With r²SCAN+rVV10, we obtain for the reaction CH3* + H* → CH2* + H2(g) (elimination from an adsorbed fragment; the group's H leaves with the other site's H) at the two atoms of one dimer (Si-CH3 and Si-H) on otherwise H-covered 3C-SiC(001)-2×1 (1.52 nm² cell) a d(H–H) at the TS (bond formed) of 0.81 Å, a d(C–H) at the TS (bond cleaved) of 1.86 Å, a d(Si–H) at the TS (bond cleaved) of 2.32 Å and a lower bound on the size of the imaginary frequency along the reaction coordinate at the TS of 657 cm-1.
With r²SCAN+rVV10, we obtain for the reaction O-H* + (O)2SiH2* → (O)3SiH* + H2 (later ligand exchange; following O-H* + SiH2Cl2 → O-SiH2Cl* + HCl and then O-H* + O-SiH2Cl* → (O)2SiH2* + HCl; the grafted Si is bonded to two O of the surface) on hydroxylated α-Al2O3(0001), with 15.3 bridging OH per nm² (1.37 nm² cell) a H–H separation in the transition state (bond formed in the reaction) of 1.63 Å, a TS bond length of the new Si-O bond of 1.77 Å, a TS bond length of the scissile O-H bond of 0.99 Å, a TS bond length of the scissile Si-H bond of 1.58 Å and a lower limit for the imaginary reaction-coordinate frequency of the activated complex of 532 cm-1.
Calculations on the reaction N-H* + GeH4 → N-GeH3* + H2 (first ligand exchange) on NH2/NH-terminated β-Si3N4(0001) (6.0 and 6.0 nm⁻², respectively) (simulation cell of area 1.50 nm²) with r²SCAN+rVV10 yield a H–H separation in the transition state (bond formed in the reaction) of 1.44 Å, a TS bond length of the new Ge-N bond of 1.95 Å, a TS bond length of the scissile N-H bond of 1.08 Å, a TS bond length of the scissile Ge-H bond of 2.27 Å and a lower limit for the imaginary reaction-coordinate frequency of the activated complex of 541 cm-1.